Computed values

compound; system; functional; remark; distance from the Au atom to its nearest neighbour, Te (charge +2) [Å]; displacement of the Au atom from the lattice site (charge +2) [Å]; distance from the Au atom to its nearest neighbour, Te (charge -2) [Å]; displacement of the Au atom from the lattice site (charge -2) [Å]
α-MoTe2; point defect Au_{Mo}; r²SCAN+rVV10; this charge state isn't settled; 2.75; 0.03; 2.63; 0.82